Computed values

In4Al2N3AsP2 (R3)
functional: PET-OMat-S (machine-learned potential)
shear modulus (Hill average): 26.23 GPa
Young's modulus (Hill average): 70.88 GPa
elastic constant C11: 100.5 GPa
elastic constant C12: 64.37 GPa
elastic constant C13: 57.04 GPa
elastic constant C33: 170.0 GPa

TiIrGe (P-62m, hexagonal)
functional: PET-MAD-S 1.6 (machine-learned potential)
shear modulus (Hill average): 74.73 GPa
Young's modulus (Hill average): 196.6 GPa
elastic constant C11: 310.7 GPa
elastic constant C12: 120.7 GPa
elastic constant C13: 123.1 GPa
elastic constant C33: 251.9 GPa

Ir4Pt2AlCo5 (I4/mmm, tetragonal)
functional: r²SCAN
remark: doubtful
shear modulus (Hill average): 105.7 GPa
Young's modulus (Hill average): 276.3 GPa
highest zone-centre vibration of the computed cell: 315.2 cm⁻¹
energy of mixing from Ir2PtAl3 and Ir2PtCo3 in the P4/mmm structure: 18.56 meV/atom
Poisson's ratio (Hill average): 0.307
longitudinal speed of sound in a polycrystal: 4.950 km/s

LaCoB2 (Cc, monoclinic)
functional: MACE-MPA-0 (machine-learned potential)
shear modulus (Hill average): 51.56 GPa
Young's modulus (Hill average): 136.6 GPa
highest zone-centre vibration of the computed cell: 846.2 cm⁻¹
Poisson's ratio (Hill average): 0.324
longitudinal speed of sound in a polycrystal: 5.639 km/s
transverse speed of sound in a polycrystal: 2.875 km/s

CoCu2 (P2/m, monoclinic)
functional: MEAM (force field)
shear modulus (Hill average): 63.58 GPa
Young's modulus (Hill average): 169.0 GPa
Poisson's ratio (Hill average): 0.329
longitudinal speed of sound in a polycrystal: 5.332 km/s
transverse speed of sound in a polycrystal: 2.690 km/s
elastic Debye temperature: 395.3 K

SrLaAgTe3 (P21/m, monoclinic)
functional: PET-OMat-S+D3(BJ) (machine-learned potential)
shear modulus (Hill average): 19.06 GPa
Young's modulus (Hill average): 48.77 GPa
highest zone-centre vibration of the computed cell: 147.1 cm⁻¹
Poisson's ratio (Hill average): 0.279
longitudinal speed of sound in a polycrystal: 3.180 km/s
transverse speed of sound in a polycrystal: 1.760 km/s

ordered Cd0.2Hg0.2Zn0.6Se (Imm2, orthorhombic)
functional: Stillinger-Weber (force field)
shear modulus (Hill average): 26.11 GPa
Young's modulus (Hill average): 68.40 GPa
Poisson's ratio (Hill average): 0.310
longitudinal speed of sound in a polycrystal: 3.950 km/s
transverse speed of sound in a polycrystal: 2.074 km/s
elastic Debye temperature: 237.0 K

LiCu3Cl4 (I-42m, tetragonal)
functional: PET-OMAD-S (machine-learned potential)
shear modulus (Hill average): 9.34 GPa
Young's modulus (Hill average): 26.28 GPa
elastic constant C11: 53.99 GPa
elastic constant C12: 43.67 GPa
elastic constant C13: 43.88 GPa
elastic constant C33: 54.46 GPa